r2SCAN+D4 run on tetragonal cesium rubidium sodium sulfide (CsRbNa2S2) (space group #99), neutral V_S (site 1 of 2), 48-atom cell, from the pure elements finished: defect formation energy = 4.84 eV
rVV10 run on monoclinic Pt4SSe4Te3 (space group #8), neutral V_Se (site 4 of 4), 24-atom cell, from the pure elements (remark: doubtful: it relaxed to a cell whose proportions differ from the given one's by over 8%) finished: defect formation energy = 1.60 eV
vdW-DF3-opt2 run on monoclinic In4Al4P3As5 (space group #8), neutral In_Al (next to 4 As), 32-atom cell, from the pure elements (remark: doubtful: it includes the strain energy of another functional's geometry) finished: defect formation energy = 0.87 eV
r2SCAN+SOC run on Co2Ga3 (space group P-3m1), neutral Ga-on-Co antisite, 30-atom cell, Ga-rich (remark: doubtful: it includes the strain energy of another functional's geometry) finished: defect formation energy = -0.37 eV
r2SCAN run on monoclinic ordered CdS0.6Se0.4 (space group #5), neutral S_i, 30-atom cell, from the pure elements finished: defect formation energy = 1.51 eV
r2SCAN+rVV10 run on monoclinic rubidium potassium copper phosphide (Rb3KCu2P2) (space group #6), neutral V_Rb (site 3 of 3), 32-atom cell, from the pure elements (remark: doubtful: it includes the strain energy of another functional's geometry) finished: defect formation energy = 1.09 eV
MACE-MPA-0 (machine-learned potential) run on Ti2InS (space group R3m), neutral In vacancy, 28-atom cell, from the pure elements finished: defect formation energy = 1.93 eV
PBEsol run on SrLa2Ag2Al7 (space group C2/m), neutral H interstitial, 36-atom cell, from the pure elements finished: defect formation energy = -0.06 eV
r2SCAN+rVV10 run on Co2NiCu5 (space group Pmm2), neutral Co-on-Cu antisite (site 4 of 5), 32-atom cell, from the pure elements finished: defect formation energy = 0.31 eV
WC run on cubic ScAg2In intermetallic (space group #225), neutral In_Ag, 64-atom cell, from the pure elements (remark: doubtful: it includes the strain energy of another functional's geometry) finished: defect formation energy = 0.14 eV
r2SCAN+D3(BJ)-ATM run on tetragonal rubidium sodium magnesium phosphide (RbNaMg2P2) (space group #99), neutral V_Rb, 24-atom cell, from the pure elements finished: defect formation energy = 2.56 eV
PET-OMat-S+D3(BJ) (machine-learned potential) run on tetragonal indium gallium phosphide (InGa5P6) (space group #115), neutral Ga_P (site 2 of 3), 24-atom cell, from the pure elements finished: defect formation energy = 2.05 eV
OFR2 run on Sr5Cu2O8 (space group I4/mmm), neutral Sr vacancy (site 1 of 2), 45-atom cell, from the pure elements (remark: doubtful: it includes the strain energy of another functional's geometry) finished: defect formation energy = 6.21 eV
r2SCAN+D3(BJ)-ATM run on tetragonal In9Sn2Bi intermetallic (space group #123), neutral Bi_Sn, 24-atom cell, from the pure elements (remark: doubtful: the cells may differ in a second way, such as a distortion that only some of them made, so their differences needn't come from the stated change) finished: defect formation energy = -0.05 eV
MACE-MPA-0 (machine-learned potential) run on tetragonal UAsTe (space group #129), neutral V_U, 24-atom cell, from the pure elements finished: defect formation energy = 2.11 eV
PBEsol run on monoclinic tantalum niobium carbide (Ta2Nb3C4) (space group #12), neutral Ta_Nb (6-fold site), 27-atom cell, from the pure elements finished: defect formation energy = -0.06 eV
r2SCAN run on cubic potassium manganese chloride (K4MnCl6) (space group #229), neutral V_Mn, 44-atom cell, from the pure elements finished: defect formation energy = 4.91 eV
PBEsol run on Ba3FeBi2O9 (space group P-3m1), neutral O interstitial, 30-atom cell, from the pure elements (remark: doubtful) finished: defect formation energy = 0.79 eV
WC run on La2Y4Sn3O2 (space group I4/mmm), neutral Y-on-Sn antisite (9-fold site), 33-atom cell, from the pure elements (remark: doubtful: it includes the strain energy of another functional's geometry) finished: defect formation energy = 3.57 eV
r2SCAN run on tetragonal Ti9ZnIn2 intermetallic (space group #123), neutral Zn_In, 24-atom cell, from the pure elements finished: defect formation energy = 0.30 eV
LDA run on monoclinic bismuth gallium oxide (BiGaO3) (space group #14), neutral V_O (next to 2 Ga), 40-atom cell, from the pure elements (remark: doubtful: it includes the strain energy of another functional's geometry) finished: defect formation energy = 4.84 eV
PBEsol run on monoclinic ordered AlAs0.4Sb0.6 (space group #8), neutral V_Al (site 5 of 5), 70-atom cell, from the pure elements finished: defect formation energy = 2.78 eV
MACE-MPA-0 (machine-learned potential) run on HfNi6Si4 (space group P-6m2), neutral Ni-on-Si antisite (9-fold site), 33-atom cell, from the pure elements finished: defect formation energy = 2.70 eV
PET-OMAD-S (machine-learned potential) run on trigonal tungsten molybdenum aluminum nitride (WMo2AlN4) (space group #156), neutral V_Mo (site 1 of 2), 32-atom cell, from the pure elements finished: defect formation energy = 1.40 eV
AM05 run on monoclinic yttrium scandium aluminum nitride (YSc5AlN7) (space group #8), neutral V_Sc (site 4 of 5), 42-atom cell, from the pure elements (remark: doubtful: it includes the strain energy of another functional's geometry) finished: defect formation energy = 9.25 eV
SevenNet-l3i5 (machine-learned potential) run on monoclinic Sc4PAsSb2 (space group #10), neutral As_P, 32-atom cell, from the pure elements finished: defect formation energy = 0.27 eV
PBEsol run on triclinic InGaB2As4 (space group #1), neutral Ga_As (next to 3 B), 32-atom cell, from the pure elements finished: defect formation energy = 1.14 eV
r2SCAN run on rhombohedral calcium hafnium niobium nitride (Ca4HfNb3N8) (space group #166), neutral V_Ca (site 1 of 2), 32-atom cell, from the pure elements finished: defect formation energy = 2.74 eV
mBEEF run on SnPt2S4Se2 (space group P3m1), neutral S vacancy (site 3 of 4), 36-atom cell, from the pure elements (remark: doubtful: it includes the strain energy of another functional's geometry) finished: defect formation energy = 1.48 eV
PBEsol run on cubic ordered Ba0.5Sr0.5Al2 (space group #216), neutral V_Ba, 24-atom cell, from the pure elements finished: defect formation energy = 2.06 eV
HSE06 run on cubic scandium niobium oxide (Sc3NbO) (space group #221), neutral Nb_Sc, 40-atom cell, from the pure elements (remark: doubtful: it includes the strain energy of another functional's geometry) finished: defect formation energy = 0.15 eV
HSE06 run on rhombohedral platinum telluride (Pt3Te8) (space group #148), neutral V_Te (2-fold site), 33-atom cell, Te-rich (remark: doubtful: it includes the strain energy of another functional's geometry) finished: defect formation energy = 0.95 eV